DFT results

r2SCAN run on bare anatase TiO2(101), one impact of a neutral 25 eV Ar atom, incident along the normal, aimed at a point 0.1 Å from the highest Ti atom, on a line that passes 1.58 Å from O at the top and 0.10 Å from Ti 0.9 Å below the top, slab at 0 K, at the moment of the greatest force on the projectile (remark: not checked against measurements; one trajectory, not a mean) finished: potential energy with respect to the substrate at rest and the projectile at infinite separation = 15.55 eV
r2SCAN on HSE06 geometries run on rock-salt magnesium oxide, gallium incorporated on the magnesium sublattice next to a missing magnesium atom (Ga_Mg–v_Mg), charge +1, spin 1, about C2v symmetry, nucleus: O with 6 Mg at 2.08 to 2.15 Å, 2.93 Å from the atom with the most spin, mean of 4 alike (remark: in a test radical the isotropic part was over 25% off the all-electron value) finished: ¹⁷O hyperfine coupling (Axx + Ayy + Azz)/3 = -2.11 MHz, ¹⁷O anisotropic hfi parameter (A∥ − a)/2 = -3.25 MHz
r2SCAN on r2SCAN+rVV10 geometries run on slab model of the antipolar orthorhombic Pbca ZrO2 (100) surface (free-standing, 6 cation layers), reference cell for hkl: 10.1 × 5.3 × 5.1 Å, adsorbate loading per face: 1 H2O per 27 Å² (remark: the same calculation in r2SCAN+rVV10 missed its lab check; the bare film is only metastable) finished: energy of adsorption on the initially bare film, per H2O (negative when energetically favoured) = -1.789 eV
rev-vdW-DF2 on r2SCAN+rVV10 geometries run on Sc2O3 (amorphous), one N2 molecule, at one cell's bottleneck, in a ring of 4 Sc and 4 O atoms, centred 1.6 Å from the nearest atom of the undisturbed glass, closest contact N to O 2.10 Å (remark: not checked against measurements; a learned potential made the glass; bonds of the glass change; for the intact gas, which may also react with the glass; a lower path may be missing) finished: activation energy of permeability (peak of the lowest-barrier path across the glass, gas-phase reference) = 5.39 eV, migration barrier from the lowest-energy site to the highest saddle point on the most favorable path through the glass = 3.22 eV
PBEsol run on α-cristobalite SiO2(101) with 4.9 single silanols per nm², band of the Si-O stretch of OH bonded to Si (mixed with the bend of OH bonded to Si; motion of the slab's own bonds; one mode per cell) at the reacting site after the step O-HfCl3* + H → O-HfCl2* + HCl (earlier: HfCl4 binds at O-H and loses Cl as HCl), 1.6 nm² cell (remark: the product may have lower forms) finished: average length of the bonds undergoing the stretching vibration = 1.650 Å
HSE06 on r2SCAN geometries run on Rh interstitial in a-MgAl2O4, cell average, taking the minimum-energy configuration from each cell (remark: not checked against measurements; a learned potential made the glass) finished: (2+/3+) thermodynamic transition level above the valence band edge = 1.54 eV, (+/2+) thermodynamic transition level above the valence band edge = 2.29 eV, (0/+) thermodynamic transition level above the valence band edge = 3.40 eV, (-/0) thermodynamic transition level above the valence band edge = 3.71 eV
r2SCAN on HSE06 geometries run on alpha-alumina (R-3c, No. 167), gallium incorporated on the aluminum sublattice next to a copper interstitial defect (Ga_Al–Cu_i), charge +2, spin 1/2, about C1 symmetry, nucleus: O with 1 Cu at 1.90 Å, 3 Al at 1.90 to 2.09 Å and 1 Ga at 2.17 Å, 1.9 Å from the atom with the most spin (remark: in a test radical the isotropic part was over 25% off the all-electron value) finished: ¹⁷O hyperfine coupling (Axx + Ayy + Azz)/3 = -42.6 MHz, ¹⁷O anisotropic hfi parameter (A∥ − a)/2 = -20.1 MHz
rev-vdW-DF2 run on surfaceward diffusion of F at C49-TiSi2(021) (Si termination), axes a < c < b, the most weakly bound atom of an adsorbed layer of 4.9 F atoms/nm² (4 per cell), with the others left on the surface, from its most stable site up to 2.37 Å deep to that on the surface (remark: not checked against measurements; the real surface would probably be partly covered by its own adatoms; metastable, as a structure with a displaced host atom lies over 1 eV lower; only for the fall into a nearer minimum, so the whole way out may be far slower; rough, as the saddle is mainly a motion of other atoms; the saddle leads to a state with a displaced host atom) finished: prefactor of the rate constant at 300 °C = 5.1e+12 s⁻¹